1. La₃NiPt (P2₁/m, no. 11), (100) face: r²SCAN work function 2.71 eV
2. Heusler MgPd₂Sb, (110) face: r²SCAN+rVV10 work function 4.35 eV
3. CaPtSi (P2₁/c, no. 14), (100) face: r²SCAN work function 2.80 eV
4. Nb₂CuSi₂ (P4/mbm, no. 127), (310) face: r²SCAN work function 4.31 eV
5. FeCo₄Ga₃ (P4/mmm, no. 123), (110) face: r²SCAN work function 4.82 eV
6. TbNb₂Al₄ (I4/mmm, no. 139), (301) face: r²SCAN work function 3.83 eV
7. ScZr₂Sb (I4̄, no. 82), (100) face: r²SCAN work function 3.34 eV
8. Ba₂₄Sr₁₁ZrO₃₆ (Pmmm, no. 47), (011) face: r²SCAN work function 2.23 eV
9. D019 Fe₃Ga (P6₃/mmc, no. 194), (213̄0) face: r²SCAN work function 4.32 eV
10. TmRuZn (Pnma), (100) surface: r²SCAN work function 3.29 eV
11. Zr₂MnFe₃ (R3̄m, no. 166), (101̄7) face: r²SCAN work function 3.62 eV
12. Ti₄CoN₂ (C2/m, no. 12), (001) face: r²SCAN+rVV10 work function 3.21 eV
13. Sc5Co2 (C2/c), (100) surface, no spin: r²SCAN work function 2.81 eV
14. Hf₂Ge (I4/mcm, no. 140), (332) face: r²SCAN work function 4.11 eV
15. Ga₂Sb₂Te₅ (P3̄m1, no. 164), (0001) face: rev-vdW-DF2 work function 5.06 eV
16. Tb₂PtAl₄Si₂ (I4/mmm, no. 139), (101) face: r²SCAN work function 3.93 eV
17. Sc₅VRu₆ (Cmmm, no. 65), (010) face: r²SCAN work function 3.97 eV
18. V₂Ni₂₁B₆ (Fm3̄m, no. 225), (311) face, no spin: r²SCAN work function 4.92 eV
19. NiAuBi2 (P-3m1), (11-20) surface, no spin: r²SCAN work function 4.36 eV
20. Sm2FeIr3 (R-3m), (11-23) surface: r²SCAN work function 3.67 eV
21. Ca6Pt5 (Immm), (100) surface: r²SCAN work function 2.92 eV
22. Zr2C (P-3m1), (01-11) surface: r²SCAN work function 3.63 eV
23. Ta₆ReAu (Pm3̄, no. 200), (211) face: r²SCAN+rVV10 work function 4.16 eV
24. HfMoO₄ (Cmmm, no. 65), (100) face: r²SCAN+rVV10 work function 5.20 eV
25. WAlSi (P3₂12, no. 153), (112̄2) face: r²SCAN work function 4.58 eV
26. CaGa₄ (I4/mmm, no. 139), (110) face: r²SCAN work function 3.92 eV
27. D019 WIr₃ (P6₃/mmc, no. 194), (0001) face: r²SCAN work function 5.43 eV
28. YHf₅N₄ (C2/m, no. 12), (112̄) face: r²SCAN work function 3.07 eV
29. Ti₃PtC (Imma, no. 74), (031) face: r²SCAN work function 4.33 eV
30. Ir2Si (Pnma), (112) surface: LDA work function 5.23 eV
31. NbRuP (Pnma), (101) surface: r²SCAN work function 3.98 eV
32. Pt2PdSi (Cmcm), (110) surface: r²SCAN work function 4.96 eV